Calculated properties

Ga2Te5 (I4/m) | PBEsol+D3(BJ) | ΔH_f: -0.19 eV atom⁻¹
orthorhombic HfPtPd2 (Cmcm) | r2SCAN-L (remark: doubtful: it includes the strain energy of another functional's geometry) | ΔH_f: -0.91 eV atom⁻¹
rhombohedral TiV2NiSi2 (R-3m) | SevenNet-l3i5 (machine-learned potential) | ΔH_f: -0.06 eV atom⁻¹
orthorhombic CeNiAl4 (Cmcm) | PBEsol | ΔH_f: -0.52 eV atom⁻¹
monoclinic U2SbAsSe2 (P21/m) | MS-B86bl (remark: doubtful: it includes the strain energy of another functional's geometry) | ΔH_f: -0.72 eV atom⁻¹
monoclinic Ti4Zn2Al3Ga3 (Cm) | PET-OMAD-S (machine-learned potential) | ΔH_f: -0.44 eV atom⁻¹
hexagonal LaNiGe (P63/mmc) | HSE06 (remark: doubtful: it includes the strain energy of another functional's geometry) | ΔH_f: -0.76 eV atom⁻¹
SnGe2SiSe7S (P1) | PET-OMat-S (machine-learned potential) | ΔH_f: -0.33 eV atom⁻¹
orthorhombic Cs2HgClBr3 (Immm) | BEEF-vdW (remark: doubtful: it includes the strain energy of another functional's geometry) | ΔH_f: -1.44 eV atom⁻¹
monoclinic Hg2Mg4SSe5 (Cm) | r2SCAN | ΔH_f: -1.05 eV atom⁻¹
Sc2O (I41/amd) | SCAN+rVV10 (remark: doubtful: it includes the strain energy of another functional's geometry) | ΔH_f: -2.22 eV atom⁻¹
monoclinic SnGe7Te4 (Cm) | rVV10 | ΔH_f: 0.02 eV atom⁻¹
hexagonal SnZnTe2 (P63mc) | rVV10 | ΔH_f: -0.24 eV atom⁻¹
monoclinic KAlSe2 (C2/c) | HSE06 | ΔH_f: -1.29 eV atom⁻¹
tetragonal Pd7AlGe2 (I4/mmm) | PBEsol | ΔH_f: -0.57 eV atom⁻¹
orthorhombic NbMoPt4 (Pmmm) | PET-OMat-S (machine-learned potential) | ΔH_f: -0.54 eV atom⁻¹
monoclinic Sr2Pt2In (C2/c) | vdW-DF2 (remark: doubtful: it includes the strain energy of another functional's geometry) | ΔH_f: -0.97 eV atom⁻¹
monoclinic YScAlIn3Te6 (C2) | optB86b-vdW (remark: doubtful: it includes the strain energy of another functional's geometry) | ΔH_f: -0.70 eV atom⁻¹
β-osmium tetraphosphide (P-1) | PBEsol | ΔH_f: -0.46 eV atom⁻¹
monoclinic lanthanum yttrium sulfide (P21/m) | PET-OMAD-S (machine-learned potential) | ΔH_f: -2.05 eV atom⁻¹
trigonal Ga4NP3 (P3m1) | PBEsol | ΔH_f: -0.27 eV atom⁻¹
monoclinic Pt2Pd2Ni5 (C2/m) | PET-OMat-S (machine-learned potential) | ΔH_f: -0.03 eV atom⁻¹
tetragonal Ag3Ga2AlSe6 (I-4) | SCAN+rVV10 (remark: doubtful: it includes the strain energy of another functional's geometry) | ΔH_f: -0.53 eV atom⁻¹
tetragonal Hf2RhAu3 (P4mm) | TM (remark: doubtful: it includes the strain energy of another functional's geometry) | ΔH_f: -0.64 eV atom⁻¹